DFT results

Within DFT (PBEsol), Sn2BaO3 [C2/c, No. 15] is found to have a ΔEf of -1.87 eV atom⁻¹.
lanthanum dititanate (La2Ti2O7) [C2/m, No. 12] was studied in DFT (PBEsol), where its ΔEf equals -3.38 eV atom⁻¹.
InGa3NSb3 [P3m1] was studied in DFT-LDA (remark: doubtful: it includes the strain energy of another functional's geometry), where its ΔEf equals 0.16 eV atom⁻¹.
Within HSE06 hybrid DFT, PbMgCs2Te4 [I-42m, No. 121] (remark: doubtful: it includes the strain energy of another functional's geometry) is found to have a ΔEf of -0.81 eV atom⁻¹.
Within SevenNet-l3i5 (machine-learned potential), PtRh2Cu [I-4m2, No. 119] is found to have a ΔEf of 0.00 eV atom⁻¹.
In2Al5As5Sb2 [R3m] was studied in PET-MAD-S 1.6 (machine-learned potential), where its ΔEf equals -0.43 eV atom⁻¹.
Within HSE06 hybrid DFT, TiZnAg2S2Te2 [Fmm2, No. 42] is found to have a ΔEf of -0.59 eV atom⁻¹.
Within PET-OMAD-S (machine-learned potential), Ag2La2Sr2SeS5 [Cm, No. 8] is found to have a ΔEf of -1.57 eV atom⁻¹.
PdMo4 [Fmmm, No. 69] was studied in r2SCAN meta-GGA, where its ΔEf equals 0.04 eV atom⁻¹.
Within HSE06 hybrid DFT, Ga2ZnLa [R-3m, No. 166] is found to have a ΔEf of -0.56 eV atom⁻¹.
Ni2AgMo [I-4m2, No. 119] was studied in AM05, where its ΔEf equals 0.32 eV atom⁻¹.
Zn2GaFe3 [P6/mmm, No. 191] was studied in MACE-MPA-0 (machine-learned potential) (remark: not the ground state), where its ΔEf equals 0.06 eV atom⁻¹.
Within DFT-LDA, B3AlN3As [Pm, No. 6] is found to have a ΔEf of -0.78 eV atom⁻¹.
Ca3PBrI2 [Pm] was studied in PBEsol+D3(BJ) (remark: doubtful: it includes the strain energy of another functional's geometry), where its ΔEf equals -1.65 eV atom⁻¹.
BaBi2O4 [R-3m] was studied in r2SCAN+D4, where its ΔEf equals -1.82 eV atom⁻¹.
Within HSE06 hybrid DFT, WRuP2 [P6_3/mmc, No. 194] is found to have a ΔEf of -0.50 eV atom⁻¹.
Within HSE06 hybrid DFT, TiZrSi [P4/nmm, No. 129] (remark: doubtful: it includes the strain energy of another functional's geometry) is found to have a ΔEf of -0.84 eV atom⁻¹.
Ba2F2ClBr [P4mm, No. 99] was studied in DFT (PBEsol), where its ΔEf equals -3.26 eV atom⁻¹.
SnMg4Te5 [Immm, No. 71] was studied in r2SCAN meta-GGA, where its ΔEf equals -0.82 eV atom⁻¹.
Yb4AgPt3Sb4 [P-43m] was studied in DFT (PBEsol), where its ΔEf equals -0.89 eV atom⁻¹.
Cd4MgTeS4 [Imm2, No. 44] was studied in r2SCAN meta-GGA, where its ΔEf equals -0.89 eV atom⁻¹.
Within TM, BaCa3O4 [Cmmm] (remark: doubtful: it includes the strain energy of another functional's geometry) is found to have a ΔEf of -2.85 eV atom⁻¹.
MgPb2Fe2S5 [R3m] was studied in PET-OMat-S (machine-learned potential), where its ΔEf equals -0.45 eV atom⁻¹.
Within HSE06 hybrid DFT, Hg3PI3 [Pm] is found to have a ΔEf of -0.34 eV atom⁻¹.
Within DFT (PBEsol), Sn2V5Nb [P-4m2, No. 115] is found to have a ΔEf of -0.11 eV atom⁻¹.
Within MACE-MPA-0 (machine-learned potential), AgPtZr6 [Pm-3, No. 200] is found to have a ΔEf of -0.28 eV atom⁻¹.
PdNbSi [P-62m, No. 189] was studied in vdW-DF3-opt2 (remark: doubtful: it includes the strain energy of another functional's geometry), where its ΔEf equals -0.62 eV atom⁻¹.
Within r2SCAN meta-GGA, KZnSO4F [C2/c] is found to have a ΔEf of -1.96 eV atom⁻¹.
Within rMS-RPBEl, IrInO4 [P21/c] (remark: doubtful: it includes the strain energy of another functional's geometry) is found to have a ΔEf of -0.80 eV atom⁻¹.
TeAsBr [P6_3mc, No. 186] was studied in rVV10, where its ΔEf equals -0.39 eV atom⁻¹.
Within HSE06 hybrid DFT, TlGaInSb3 [Cc, No. 9] is found to have a ΔEf of -0.12 eV atom⁻¹.
Within OFR2, Sn2Al3RuZr3 [P-62m, No. 189] (remark: doubtful: it includes the strain energy of another functional's geometry) is found to have a ΔEf of -0.53 eV atom⁻¹.